Computed values

dimerized Si(100) (2×1) with a single Br chemisorbed on every dimer atom, one impact of a neutral 75 eV Ar atom, incident along the normal, aimed at a point 0.1 Å from the highest Si atom, on a line that passes 0.77 Å from Br 2.1 Å above the top and 0.10 Å from Si at the top, slab at 0 K by r²SCAN molecular dynamics (remark: not checked against measurements; one trajectory, not a mean) -> exit angle of the Br ejected from the front (from the normal) 39 degrees, exit angle of the reflected Ar (from the normal) 21 degrees, scattering angle of the reflected Ar (from its incident direction) 159 degrees, exit angle of the SiBr ejected from the front (from the normal) 46 degrees